DFT results

With transition-state theory on rev-vdW-DF2//r2SCAN+rVV10, we obtain for the reaction MoO2Cl2 → MoO2Cl* + Cl* at a full inhibitor layer of octylphosphonic acid (bound by OctPO3H2 → PC8H18O3* + ½ H2; 5.9 per nm²) on clean Mo(110) surface (1.54 nm² surface unit cell, gas-phase pressure of 10 Pa) (remark: not checked against measurements; from a constrained structure, not a true saddle; its electronic state is in doubt; the final products' energy is unknown; the inhibitors move aside, over an unknown barrier; the top may be a constrained point on the way into the layer; with estimated vibrations) a log10 of the net rate per site in s⁻¹, ignoring competing reactions (250 °C) of -62.7, a log10 of the net rate per site in s⁻¹, ignoring competing reactions (400 °C) of -48.9 and a log10 of the net rate per site in s⁻¹, ignoring competing reactions (550 °C) of -40.1.
Calculations on the reaction O-H* + Ru(PhEt)(Et-chd) → O-Ru(PhEt)(Et-chd·H)* (Ru(PhEt)(Et-chd) = (1-ethyl-1,4-cyclohexadiene)(ethylbenzene)ruthenium) on fully OH-covered 4H-SiC(0001) with one OH on each top Si site (cell footprint 0.98 nm²) with optB88-vdW//r2SCAN+rVV10 (remark: not checked against measurements; on the hexagonally stacked one of this polytype's two terraces) yield a reaction energy (from the separated reactants to the adsorbed products) of 0.09 eV.
Calculations on the reaction RuH(PhEt)* + H2 → RuH(H2)* + PhEt on Si(100)-(2×1), with one H on each dimer atom, carrying the product of Ru(PhEt)(Et-chd) → Ru(PhEt)* + Et-chd (cell footprint 1.18 nm²) with HSE06-D3(BJ)//r2SCAN+rVV10 (remark: not checked against measurements; the precursor's own reaction is doubtful) yield a reaction energy (from the separated reactants to the separated products) of 1.71 eV.
Calculations on Mo(CO)6 adsorbed on a full inhibitor layer of 1-octanethiol (bound by OctSH → C8H17S* + ½ H2; 6.1 per nm²) on clean W(110) surface (cell footprint 1.48 nm²) with rev-vdW-DF2//r2SCAN+rVV10 (remark: not checked against measurements) yield a molecular adsorption energy (negative if bound) of -0.25 eV.
With transition-state theory on r2SCAN+rVV10, we obtain for dicarbonyl(methylcyclopentadienyl)(nitrosyl)molybdenum adsorbed on a full inhibitor layer of bis(dimethylamino)dimethylsilane (bound by SiMe2(NMe2)2 + H* → SiC4H12N* + C2H7N; 2.1 per nm²), less one molecule per cell, on amorphous SiO2 with 4.1 OH/nm² (1.45 nm² surface unit cell, gas-phase pressure of 10 Pa) (remark: not checked against measurements; one patch of a glass that a learned potential made; the reference layer relaxed to a lower form; the slab has a lower form; with estimated vibrations) a log10 of the equilibrium fractional coverage by the intact molecule, ignoring reactions (250 °C) of -7.4.
Calculations on the reaction MoCl5 → MoCl4* + Cl* at a full inhibitor layer of butylphosphonic acid (bound by BuPO3H2 → PC4H10O3* + H*; 2.8 per nm²), less one molecule per cell, on native oxide of Co metal (wurtzite CoO(0001) model, 5.7 bridging OH groups per nm²) (1.40 nm² surface unit cell, gas-phase pressure of 10 Pa) with transition-state theory on HSE06-D3(BJ)//r2SCAN+rVV10 (remark: not checked against measurements; from a constrained structure, not a true saddle; its electronic state is in doubt; with estimated vibrations) yield a Arrhenius activation energy of the reaction from the adsorbed state (400 °C) of 0.03 eV, a log10 of the rate constant of the reaction from the adsorbed state in s⁻¹ (400 °C) of 13.0 and a log10 of the forward rate per site in s⁻¹, ignoring the reverse reaction (400 °C) of 4.1.
Calculations on the reaction O-H* + Y(MeCp)3 → O-Y(MeCp)2* + MeCpH (Y(MeCp)3 = tris(methylcyclopentadienyl)yttrium) at a full inhibitor layer of aniline (bound by aniline + OH* → C6H6N* + H2O; 4.2 per nm²), less one molecule per cell, on amorphous HfO2 with 6.7 OH per nm² (1.19 nm² cell) with rev-vdW-DF2//r2SCAN+rVV10 (remark: not checked against measurements; a surface atom is drawn up, over an unknown barrier; an unconfirmed saddle; one patch of a glass that a learned potential made) yield a transition-state energy (relative to the separated reactants) of 1.59 eV, an activation barrier (from the adsorbed state) of 2.44 eV and a shift of the transition-state energy by the inhibitor (inhibited less uninhibited surface, each at its best site) of 2.41 eV.
With transition-state theory on rev-vdW-DF2//r2SCAN+rVV10, we obtain for the reaction Ru(EtCp)* + H2 → RuH* + EtCpH on amorphous WO3 with 4.1 OH per nm² (a model of tungsten's native oxide), carrying the product of O-H* + Ru(EtCp)(NC4H4) → O-Ru(EtCp)* + pyrrole (1.46 nm² cell, gas at 10 Pa) (remark: not checked against measurements; a lower path may exist; a structure isn't fully relaxed; includes a rearrangement of the surface; one patch of a glass that a learned potential made; the product can fall back, so it assumes a further step that takes 1 s; the reference surface relaxed to a lower form; with estimated vibrations) a log10 of the net rate per site in s⁻¹, ignoring competing reactions (150 °C) of -15.5, a log10 of the net rate per site in s⁻¹, ignoring competing reactions (250 °C) of -14.7, a log10 of the net rate per site in s⁻¹, ignoring competing reactions (350 °C) of -14.1 and a log10 of the net rate per site in s⁻¹, ignoring competing reactions (450 °C) of -13.8.
With optB88-vdW//r2SCAN+rVV10, we obtain for bis(cyclopentadienyl)dihydridomolybdenum adsorbed on a full inhibitor layer of acetic acid (bound by AcOH + NH2* → C2H3O2* + NH3; 4.3 per nm²) on a-Si3N4 slab terminated by NH2 (4.3 nm⁻²) and NH (4.3 nm⁻²) (cell footprint 1.16 nm²) (remark: not checked against measurements; one patch of a glass that a learned potential made; the slab has a lower form) a molecular adsorption energy (negative if bound) of -1.03 eV.
Calculations on tricarbonyl(trimethylenemethane)ruthenium adsorbed on a full inhibitor layer of aniline (bound by aniline + OH* → C6H6N* + H2O; 4.3 per nm²), less one molecule per cell, on amorphous InGaZnO4 with 6.9 OH/nm² (cell footprint 1.16 nm²) with transition-state theory on rev-vdW-DF2//r2SCAN+rVV10 (remark: not checked against measurements; one patch of a glass that a learned potential made; the slab has a lower form; with estimated vibrations) yield a log10 of the rate constant of molecular desorption in s⁻¹ (150 °C) of 12.1.
Calculations on the reaction MoCl5 → MoCl4* + Cl* on OH-terminated hexagonal La2O3(0001) at a coverage of 10.0 OH nm⁻² (cell footprint 1.20 nm²) with HSE06-D3(BJ)//r2SCAN+rVV10 (remark: r2SCAN+rVV10 missed its lab check on barriers; a higher saddle may lie on the way; a lower path may exist; other bonds change too; the slab has a lower form; the surface has many forms, and lower ones may exist) yield a transition-state energy (relative to the separated reactants) of -4.62 eV.
With transition-state theory on optB88-vdW//r2SCAN+rVV10, we obtain for tricarbonyl(trimethylenemethane)ruthenium adsorbed on Cl(0.5 ML, fourfold hollow)/Cu(100) in a c(2×2) structure (1.01 nm² surface unit cell, gas-phase pressure of 10 Pa) (remark: not checked against measurements) a log10 of the equilibrium fractional coverage by the intact molecule, ignoring reactions (250 °C) of -8.3.